DFT results

Calculations on the reactant complex (RC) for YCl3 + HN(CH3)2 → Y(N(CH3)2)Cl2 + HCl (protolysis, gas phase) (singlet) with ωB97X-D3(BJ) yield an entropy at 298 K and 1 bar relative to the separated reactants of -155.7 J/(mol K) and a total Hirshfeld charge on the first reactant's atoms of -0.32 e.

With ωB97X-D3(BJ), we obtain for a reaction intermediate of Pt(CH2CHCH2)2 + BH3 → PtH(CH2CHCH2) + BH2CH2CHCH2 (ligand exchange, gas phase) (singlet, with both the old and the new bonds) an entropy at 298 K and 1 bar relative to the separated reactants of -143.0 J/(mol K), a Pt-B distance (additional bond between the two reactants) of 2.41 Å, a Pt-B Mayer bond order (additional bond between the two reactants) of 0.23 and a total Hirshfeld charge on the first reactant's atoms of 0.30 e.